{"formula": "tetragonal BaBeGeO4", "sg": "I-4", "xc": "r²SCAN", "magnetization M [μB per atom]": 0.0}
{"formula": "rhombohedral AgGa", "sg": "R-3m", "xc": "r²SCAN", "magnetization M [μB per atom]": 0.0}
{"formula": "LaAgAl", "sg": "I41md", "xc": "GGA-PBE", "magnetization M [μB per atom]": 0.0}
{"formula": "orthorhombic AcBiBr", "sg": "Cmcm", "xc": "r2SCAN+rVV10", "magnetization M [μB per atom]": 0.0}